First-principles data

We ran r²SCAN+rVV10 on MoF6 adsorbed on a full inhibitor layer of acetic acid (bound by AcOH + OH* → C2H3O2* + H2O; 5.4 per nm²), less one molecule per cell, on amorphous Al2O3 with 7.2 OH/nm² (1.11 nm² cell) (remark: one patch of a glass that a learned potential made; the reference layer relaxed to a lower form; the slab has a lower form) and found that its shortest distance from the molecule's F to the surface's Al is 2.97 Å, its height of the precursor's Mo above the undisturbed layer's top heavy atom is -1.5 Å and its net Bader charge of the adsorbed molecule is -0.08 e.